Computed values

At the HISS level, O interstitial near the o-Hf₀.₅Zr₀.₅O₂(100)/a-SiO₂ interface (1.6 Å into the orthorhombic Hf0.5Zr0.5O2 from interface 2, bonded to 2 Hf + 1 O + 1 Zr at charge +2, bonded to 1 Hf + 2 Zr at charge -2) (remark: one site in one model; a metastable level in HSE06; includes a wider rearrangement of the stack; the defect moves or rebonds away from this site; the same calculation in HSE06 missed its lab check) shows a (0/-1) charge transition level above the VBM of orthorhombic Hf₀.₅Zr₀.₅O₂ of 3.32 eV and a (-1/-2) charge transition level above the VBM of orthorhombic Hf₀.₅Zr₀.₅O₂ of 2.02 eV.
According to HISS, an O vacancy with 2 N in place of 2 O beside it near the interface of orthorhombic Hf0.5Zr0.5O2(100) on amorphous Al2O3 (0.7 Å from interface 1 on the amorphous Al₂O₃ side) (remark: one site in one model; the same calculation in HSE06 missed its lab check) has a (+2/0) charge transition level above the VBM of orthorhombic Hf₀.₅Zr₀.₅O₂ of 3.13 eV.